First-principles data

* Hg4Se3S (P-43m): DFT (LDA) energy of mixing from HgS and HgSe in the F-43m structure 3.304 meV/atom